First-principles data

| Crystal | System | Functional | Remark | Standard reduction potential vs. SHE [V] |
|---|---|---|---|---|
| aqueous half-reaction [Ce(NH3)(H2O)8]⁴⁺ + e⁻ ⇌ [Ce(NH3)(H2O)8]³⁺ | - | r²SCAN-D4/SMD//B3LYP-D4 with 12 explicit outer waters | the method's mean absolute error on like measurements is 0.30 V; Ce's f orbital was held fixed, which can move it by several kJ/mol | 1.29 |
| aqueous half-reaction [RuF2(OH)2(H2O)2] + e⁻ ⇌ [RuF2(OH)2(H2O)2]⁻ | - | PBE0-D3(BJ)/SMD//B3LYP-D4 with no outer waters and a literature proton hydration energy | the same calculation in ωB97M-V/SMD missed its lab check; the method's mean absolute error on like measurements is 0.38 V | -0.17 |
| aqueous half-reaction [Cu(OH)2(H2O)3] + H⁺ + e⁻ ⇌ [Cu(OH)(H2O)] + 3 H2O | - | PBE0-D3(BJ)/SMD//B3LYP-D4 with 12 explicit outer waters | the method's mean absolute error on like measurements is 0.19 V | 0.66 |
| the aqueous half-reaction [RuO2(H2O)4]²⁺ + 2 H⁺ + 2 e⁻ ⇌ [RuO(H2O)5]²⁺ | - | LC-ωPBE-D3(BJ)/SMD//B3LYP-D4 with no outer waters | the same calculation in ωB97M-V/SMD missed its lab check; the method's mean absolute error on like measurements is 0.44 V | 1.69 |
| aqueous half-reaction [MoOF4(OH)]⁻ + H⁺ + e⁻ ⇌ [MoOF4(H2O)]⁻ | - | LC-ωPBE-D3(BJ)/SMD//B3LYP-D4 with no outer waters | the same calculation in ωB97M-V/SMD missed its lab check; the method's mean absolute error on like measurements is 0.44 V | 1.06 |
| aqueous half-reaction [MoO2Cl(OH)(H2O)2] + e⁻ ⇌ [MoOCl(OH)3(H2O)]⁻ | - | ωB97M-V/C-PCM//B3LYP-D4 with no outer waters and a literature proton hydration energy | the same calculation in ωB97M-V/SMD missed its lab check | 0.33 |
| the aqueous half-reaction [MoO3Cl2(H2O)]²⁻ + H⁺ + e⁻ ⇌ [MoO2Cl2(OH)]²⁻ + H2O | - | ωB97M-V/SMD//B3LYP-D4 with 12 explicit outer waters | the method's mean absolute error on like measurements is 0.19 V | 0.07 |
| the aqueous half-reaction [Mn(NH3)4(H2O)2]³⁺ + e⁻ ⇌ [Mn(NH3)4(H2O)2]²⁺ | - | r²SCAN-D4/SMD//B3LYP-D4 with 12 explicit outer waters | the method's mean absolute error on like measurements is 0.30 V | 0.47 |
| aqueous half-reaction [Ce(H2O)9]⁴⁺ + e⁻ ⇌ [Ce(H2O)8]³⁺ + H2O | - | PBE0-D3(BJ)/SMD//B3LYP-D4 with no outer waters and a literature proton hydration energy | the same calculation in ωB97M-V/SMD missed its lab check; the method's mean absolute error on like measurements is 0.38 V | 2.85 |
| the aqueous half-reaction [Fe(OH)2(H2O)4]⁺ + H⁺ + e⁻ ⇌ [Fe(OH)(H2O)5]⁺ | - | r²SCAN-D4/SMD//B3LYP-D4 with 12 explicit outer waters | the method's mean absolute error on like measurements is 0.30 V | 0.18 |
| half-reaction [As(HPO4)(OH)4]⁻(aq) + 2 H⁺(aq) + 2 e⁻ → [As(HPO4)(OH)2]⁻(aq) + 2 H2O | ligand, in any protonation state: phosphate | r²SCAN-D4/SMD//B3LYP-D4 with no outer waters | the same calculation in ωB97M-V/SMD missed its lab check; the method's mean absolute error on like measurements is 0.26 V | 0.55 |
| aqueous half-reaction [Ni(OH)(H2O)5]²⁺ + H⁺ + e⁻ ⇌ [Ni(H2O)6]²⁺ | - | r²SCAN-D4/SMD//B3LYP-D4 with 12 explicit outer waters | the method's mean absolute error on like measurements is 0.30 V; a ligand is largely a radical, so the oxidation state is only formal | 2.19 |
| aqueous half-reaction [Cu(CH3S)(H2O)4]⁺ + e⁻ ⇌ [Cu(CH3S)(H2O)2] + 2 H2O | ligand, in any protonation state: methanethiolate | LC-ωPBE-D3(BJ)/SMD//B3LYP-D4 with no outer waters and a literature proton hydration energy | the same calculation in ωB97M-V/SMD missed its lab check; the method's mean absolute error on like measurements is 0.44 V | 0.68 |
| aqueous half-reaction [SnCl2(H2O)4]²⁺ + 2 e⁻ ⇌ [SnCl2(H2O)2] + 2 H2O | - | ωB97M-V/SMD//B3LYP-D4 with 12 explicit outer waters plus a DLPNO-CCSD(T) correction found without them | the method's mean absolute error on like measurements is 0.09 V | 0.06 |
| aqueous half-reaction [RuOF5]⁻ + 2 H⁺ + 2 e⁻ ⇌ [RuF5(H2O)]⁻ | - | LC-ωPBE-D3(BJ)/SMD//B3LYP-D4 with no outer waters | the same calculation in ωB97M-V/SMD missed its lab check; the method's mean absolute error on like measurements is 0.44 V; a closed shell was kept, though an open one is lower | 1.93 |
| aqueous half-reaction [MoO2(OH)(H2O)3]⁺ + e⁻ ⇌ [MoO(OH)3(H2O)] + H2O | - | r²SCAN-D4/SMD//B3LYP-D4 with 12 explicit outer waters | the method's mean absolute error on like measurements is 0.30 V | -0.22 |